- indium aluminum phosphide (In2AlP3) (I-4m2): DFT (PBEsol) θD from elastic constants 342.6 K
- intermetallic WNb3 (P4/mmm), using the WMo3 cell parameters: DFT (PBEsol) θD from elastic constants 307.8 K
- aluminum gallium antimonide (AlGa2Sb3) (Imm2), at 8 GPa: r2SCAN meta-GGA θD from elastic constants 281.4 K
- zinc-blende ZnSe (F-43m): Stillinger-Weber (force field) θD from elastic constants 265.7 K; vs measured: Debye temperature 273 K (cubic, 300 K)
- ordered CsIn0.5Ga0.5Se2 (I-42m): DFT (PBEsol) θD from elastic constants 158.9 K
- Al5PAs4 (Cm): GFN1-xTB (tight binding) θD from elastic constants 346.0 K
- PbSi4C5 (I-4): GFN1-xTB (tight binding) θD from elastic constants 685.9 K
- calcium magnesium antimonide (CaMg2Sb2) (P-3m1), using the CaMg2Bi2 cell parameters: DFT (PBEsol) θD from elastic constants 271.2 K
- intermetallic NiCu2Hg (P4/mmm): DFT-LDA θD from elastic constants 321.8 K
- ordered In0.2Ga0.6Al0.2N (Imm2): SevenNet-0 (machine-learned potential) θD from elastic constants 542.4 K
- lead tin titanium oxide (Pb2SnTiO6) (P4mm): DFT (PBE) θD from elastic constants 268.2 K
- Nb3Hf3C2N4 (Cm): PET-OMat-S (machine-learned potential) θD from elastic constants 540.0 K